Computed values

| compound | space group | experimental value | theory | refractive index n | linear birefringence |
|---|---|---|---|---|---|
| CsNaLi3Cl5 | Pmc21 | - | r2SCAN, of the electrons alone, at long wavelengths | 1.561 | 0.017 |
| AgBr | Cmcm | AgBr (Fm-3m): refractive index 2.205 (at 781 nm) | r2SCAN, of the electrons alone | 2.378 | 0.179 |
| Na2AuP | Cmcm | - | r2SCAN, of the electrons alone, at long wavelengths | 3.229 | 1.443 |
| KIn2F7 | Cmmm | - | r2SCAN, of the electrons alone, at long wavelengths | 1.482 | 0.021 |
| Na5LuW4O16 | C2/m | - | r2SCAN, of the electrons alone, at long wavelengths | 1.687 | 0.104 |
| TlAcSe2 | R-3m | - | r2SCAN, of the electrons alone | 2.538 | 0.003 |
| montroydite (HgO) | - | refractive index 2.37 (yellow), size of the birefringence 0.28 (montroydite, at 671 nm, greatest minus least index, Li light) | PBEsol, of the electrons alone | 2.450 | 0.417 |
| RbIBr2 | P21/m | - | r2SCAN, of the electrons alone, at long wavelengths | 1.981 | 0.821 |
| Lu3CuSiS7 | P63 | - | r2SCAN, of the electrons alone, at long wavelengths | 2.638 | 0.048 |
| LaGaO3 | Imma | - | r2SCAN, of the electrons alone, at long wavelengths | 2.157 | 0.052 |
| Na3LuF6 | P-1 | - | r2SCAN, of the electrons alone, at long wavelengths | 1.428 | 0.020 |
| RbBr3 | I4/mcm | - | r2SCAN, of the electrons alone, at long wavelengths | 2.037 | 0.737 |
| NaBiP2Se6 | P21 | - | r2SCAN, of the electrons alone, at long wavelengths | 2.799 | 0.260 |
| Ag3BrCl2 | P-3m1 | - | r2SCAN, of the electrons alone | 2.186 | 0.014 |
| LiCaMgSiN3 | C2/m | - | r2SCAN, of the electrons alone, at long wavelengths | 2.106 | 0.066 |
| K2PtF6 | P-3m1 | refractive index 1.532 (single crystal, middle principal value) | r2SCAN, of the electrons alone, at long wavelengths | 1.535 | 0.041 |